At the DFT (r2SCAN) level, rhombohedral MgCN2 (R-3m) (uniaxial strain ∥ [0001]: +3%) shows a mean strain normal to the load axis of -0.763 %.

According to DFT (r2SCAN), tetragonal BeCd3Se4 (I-42m) has a cell volume per atom of 25 Å^3/atom.

According to HSE12, monoclinic Ag2Cu3Al2 (C2/m) has a calculated VBM–CBM gap of 0.0 eV.

According to DFT (r2SCAN), tetragonal NaAlHfO4 (I-4) (remark: without LO-TO splitting) has a highest Γ-point phonon frequency of 853 cm^-1.

According to mBEEF, monoclinic CaY4Se7 (Cm) (remark: doubtful: it includes the strain energy of another functional's geometry) has a formation energy from the elements of -2.1 eV/atom.

At the optB86b-vdW level, cubic Mn2CoAl (F-43m) (+4.5% shear, axes [110] and [001]) (remark: doubtful: the run may have ended in a false, metastable or unconverged electronic or spin state) shows a highest spin moment of any atom of 2.881 Bohr magnetons.

At the DFT (r2SCAN) level, tetragonal In2Al2NAs3 (P-4m2) (remark: without LO-TO splitting) shows a highest Γ-point phonon frequency of 431 cm^-1.

According to hybrid DFT (HSE06), tetragonal CuHg2BS4 (I-4) has an effective mass of electrons of 0.17 m₀.

At the HSE06+D3(BJ) level, C6N6O3 (P63/m) (at 1 GPa) shows a cell volume per atom of 12 Å^3/atom.

According to DFT (r2SCAN), LaScO2S (P4mm) has an effective mass of electrons of 0.93 m₀.

According to mBEEF, orthorhombic Zr3TaNi2 (Fmm2) has a N(E) within ~0.2 eV of EF of 0.913 states/eV per atom.

At the hybrid DFT (HSE06) level, tetragonal Cs2MnF5 (P4/mmm) shows a net spin moment of 0.0 μB per atom.